Formula, Space group, System, Theory, Remark, ⁷⁵As isotropic hyperfine coupling constant a_iso [MHz], Axial component T of the As-75 hyperfine tensor (A∥ = a_iso + 2T) [MHz]
zinc-blende GaAs, F-43m, "Si on Ga's site next to a vacancy of Ga, charge -1, spin 1/2, about C1 symmetry, nucleus: As with 4 Ga at 2.45 to 2.48 Å, 4.08 Å from the atom with the most spin", r2SCAN on HSE06 geometries, the isotropic part lacks core polarization; in a test radical the isotropic part was over 25% off the all-electron value, 22.8, 16.9